DFT results

We ran r²SCAN on the (010) surface of SrBiF5 in C2/c (8.0 Å film) and found that its surface energy is 0.5 J/m².
We ran HISS on the (1 0 0) facet of Ni$_3$Ge in I4/mmm (7.2 Å film) and found that its density of states within about 0.2 eV of the Fermi level is 0.444 states/eV per atom.
We ran PET-MAD-S 1.6 (machine-learned potential) on the (11$\bar{2}$0) facet of FrZnAs in P$\bar{6}$m2 (4.2 Å film) and found that its surface energy is 0.3 J/m².
We ran GGA-PBEsol on a phosphorus-on-tellurium substitution (site 4 of 5) in Ge$_6$STe$_5$ in P1 (1 in 10) and found that its substitution energy is 0.6 eV.
When La$_2$RuNi$_3$ in R$\bar{3}$m is calculated with GGA-PBEsol, the density of states within about 0.4 eV of the Fermi level is 0.798 states/eV per atom.
We ran r²SCAN on FeW$_3$B$_4$ in Pc and found that its magnetic moment is 0.3 μB per atom.
When the (0 1 0) facet of Ru$_3$Co$_2$Ni$_2$ in Cm (5.1 Å film) is calculated with r²SCAN (remark: doubtful: it includes the strain energy of another functional's geometry), the surface energy is 2.6 J/m².
We ran HSE on a neutral molybdenum self-interstitial in ZrMoN$_2$ in P$\bar{6}$m2 (32-atom cell) and found that its density of states within about 0.4 eV of the Fermi level is 0.319 states/eV per atom.